Calculated properties

1. monoclinic hafnium oxide [#14], Ba atom occupying a Hf lattice site adjacent to a Ta atom occupying a Hf lattice site, charge 0, spin 1/2, about C1 symmetry, nucleus: Ba with 8 O at 2.41 to 3.28 Å, part of the defect, 4.42 Å from the atom with the most spin: DD-PBE0 on HSE06 geometries (remark: this charge is never the stable one) C$_Q$(¹³⁷Ba) -117 MHz, spin-up minus spin-down electron count in the atom's Voronoi cell 0.023 electrons